First-principles data

Ba2YB2O6Cl (space group P2_1/m), neutral vacant O site (site 3 of 4), 48 atoms per supercell / HSE06 hybrid DFT (remark: doubtful) / calculated largest spacing between adjacent energy levels near the Fermi level 3.044 eV
Lu2Ge2O7 (space group C2/m), neutral vacant O site (site 2 of 3), 33 atoms per supercell / r2SCAN+rVV10 / calculated largest spacing between adjacent energy levels near the Fermi level 3.531 eV / calculated E_gap (HOMO-LUMO) 3.531 eV